Calculations on CH2NH on Al/Cu-terminated η2-CuAl(001) (axis setting b < c < a) with detailed balance with unit sticking on optB88-vdW//rev-vdW-DF2 (remark: the same calculation in rev-vdW-DF2 missed its lab check on binding energies) yield a log10 of the rate constant for desorption in s⁻¹ at 200 °C of -5.9, a log10 of the rate constant for desorption in s⁻¹ at 300 °C of -1.8 and a log10 of the rate constant for desorption in s⁻¹ at 400 °C of 1.1. Calculations on HI on θ-CuAl2(101), Al/Cu termination with detailed balance with unit sticking on rev-vdW-DF2 (remark: this method missed its lab check on binding energies; some starts fell apart, so it may be short-lived) yield a log10 of the rate constant for desorption in s⁻¹ at 200 °C of 11.7, a log10 of the rate constant for desorption in s⁻¹ at 300 °C of 12.1 and a log10 of the rate constant for desorption in s⁻¹ at 400 °C of 12.3. Calculations on NH3 adsorbed on Al-terminated NiAl(100) with detailed balance with unit sticking on RPBE//rev-vdW-DF2 (remark: the same calculation in rev-vdW-DF2 missed its lab check on binding energies) yield a log10 of the rate constant for desorption in s⁻¹ at 200 °C of 6.5, a log10 of the rate constant for desorption in s⁻¹ at 300 °C of 8.0 and a log10 of the rate constant for desorption in s⁻¹ at 400 °C of 9.0. With detailed balance with unit sticking on rev-vdW-DF2, we obtain for Al(N(CH3)2)2F adsorbed on the Al/Ru-terminated RuAl(110) surface (remark: this method missed its lab check on binding energies) a log10 of the rate constant for desorption in s⁻¹ at 200 °C of -10.4, a log10 of the rate constant for desorption in s⁻¹ at 300 °C of -5.2 and a log10 of the rate constant for desorption in s⁻¹ at 400 °C of -1.5. Calculations on Al(MeCp) adsorbed on Al-terminated D023-ZrAl3(110) with detailed balance with unit sticking on optB88-vdW//rev-vdW-DF2 (remark: the same calculation in rev-vdW-DF2 missed its lab check on binding energies) yield a log10 of the rate constant for desorption in s⁻¹ at 200 °C of -1.5, a log10 of the rate constant for desorption in s⁻¹ at 300 °C of 1.7 and a log10 of the rate constant for desorption in s⁻¹ at 400 °C of 3.9. Calculations on adsorbed SiF3N(CH3)2 on Co/Si-terminated CoSi2(110) with detailed balance with unit sticking on r²SCAN+rVV10//rev-vdW-DF2 (remark: the same calculation in rev-vdW-DF2 missed its lab check on binding energies) yield a log10 of the rate constant for desorption in s⁻¹ at 200 °C of 10.7, a log10 of the rate constant for desorption in s⁻¹ at 300 °C of 11.8 and a log10 of the rate constant for desorption in s⁻¹ at 400 °C of 12.7. Calculations on adsorbed SiI3CH3 on Si/Ti-terminated Ti5Si3(0001) with detailed balance with unit sticking on rev-vdW-DF2 (remark: this method missed its lab check on binding energies; the program warned about an electronic state; some starts fell apart, so it may be short-lived) yield a log10 of the rate constant for desorption in s⁻¹ at 200 °C of -1.2, a log10 of the rate constant for desorption in s⁻¹ at 300 °C of 2.0 and a log10 of the rate constant for desorption in s⁻¹ at 400 °C of 4.2. Calculations on adsorbed HF on Al-terminated Ni2Al3(10-11) with detailed balance with unit sticking on rev-vdW-DF2 (remark: this method missed its lab check on binding energies) yield a log10 of the rate constant for desorption in s⁻¹ at 200 °C of 10.6, a log10 of the rate constant for desorption in s⁻¹ at 300 °C of 11.3 and a log10 of the rate constant for desorption in s⁻¹ at 400 °C of 11.7. Calculations on adsorbed H2O on Hf/N-terminated HfN(100) with detailed balance with unit sticking on optB88-vdW//rev-vdW-DF2 (remark: the same calculation in rev-vdW-DF2 missed its lab check on binding energies) yield a log10 of the rate constant for desorption in s⁻¹ at 200 °C of 6.9, a log10 of the rate constant for desorption in s⁻¹ at 300 °C of 8.2 and a log10 of the rate constant for desorption in s⁻¹ at 400 °C of 9.2. With detailed balance with unit sticking on r²SCAN+rVV10//rev-vdW-DF2, we obtain for CH3I/C54-TiSi2(131) (Si/Ti-terminated, axis convention a < b < c) (remark: the same calculation in rev-vdW-DF2 missed its lab check on binding energies) a log10 of the rate constant for desorption in s⁻¹ at 200 °C of 3.7, a log10 of the rate constant for desorption in s⁻¹ at 300 °C of 5.6 and a log10 of the rate constant for desorption in s⁻¹ at 400 °C of 7.0. With detailed balance with unit sticking on rev-vdW-DF2, we obtain for AlHF2 adsorbed on Pt(111) (remark: this method missed its lab check on binding energies) a log10 of the rate constant for desorption in s⁻¹ at 200 °C of 6.7, a log10 of the rate constant for desorption in s⁻¹ at 300 °C of 8.2 and a log10 of the rate constant for desorption in s⁻¹ at 400 °C of 9.2.